{"compound": "La2TiNbGe2", "space_group": "P-4m2", "system": "+2% biaxial strain in the (001) plane", "method": "DFT-PBEsol", "density of states within about 0.2 eV of the Fermi energy [states/eV per atom]": 1.042, "energy difference ΔE with respect to the unstrained lattice [meV/atom]": 5.597, "average in-plane stress (tensile positive) [GPa]": 1.967}
{"compound": "W (tungsten)", "space_group": "Ibam", "method": "rev-vdW-DF2", "density of states within about 0.2 eV of the Fermi energy [states/eV per atom]": 0.982}
{"compound": "YAuAgAl", "space_group": "F-43m", "system": "using the YAuAgIn cell parameters", "method": "optB86b-vdW", "density of states within about 0.2 eV of the Fermi energy [states/eV per atom]": 0.425, "mean carrier speed at the Fermi energy [10⁵ m/s]": 6.798}
{"compound": "ZrPtGa", "space_group": "P63/mmc", "system": "[11-20] axis strained uniaxially by -0.75%", "method": "DFT-HSE06", "density of states within about 0.2 eV of the Fermi energy [states/eV per atom]": 0.510, "energy difference ΔE with respect to the unstrained lattice [meV/atom]": 0.654, "σ (uniaxial, tension positive) [GPa]": -1.774}